First-principles data

Q: What does r2SCAN+rVV10 give for NH4AgWS4 (space group I-4)?
A: The electron occupation of the 4d subshell per silver atom is 9.7, the barycentre of the filled part of the Ag 4d band referenced to the valence band edge Ev is -3.62 eV, the electron occupation of the 5d subshell per tungsten atom is 4.2, the barycentre of the filled part of the W 5d band referenced to the valence band edge Ev is -3.31 eV, the electron occupation of the 2p subshell per nitrogen atom is 4.2 and the barycentre of the filled part of the N 2p band referenced to the valence band edge Ev is -9.21 eV.

Q: What does DFT-r2SCAN give for Mg4NiBi (space group Immm)?
A: The interband contribution to ε2 at 0.5 eV is 34, the interband contribution to ε2 at 0.75 eV is 37, the interband contribution to ε2 at 1 eV is 36, the interband contribution to ε2 at 1.25 eV is 30, the interband contribution to ε2 at 1.5 eV is 31 and the interband contribution to ε2 at 2 eV is 26.

Q: What does r2SCAN+rVV10 give for LiTlNpCl6 (space group P-31c)?
A: The density-of-states mass of conduction electrons is 16 m_0, the effective conduction band density of states (300 K) is 1.6e+21 cm^-3, the splitting between the lowest CB and the next like-spin CB is 0.00 eV, the energy offset to the CBM of the other spin channel is 0.51 eV, the effective mass of holes is 7.6 m_0 and the hole density-of-states effective mass is 5.1 m_0.

Task: estimate the DFT-r2SCAN result for Nb4PtC2 (space group Cmcm).
Answer: atomic volume 14 Å³ per atom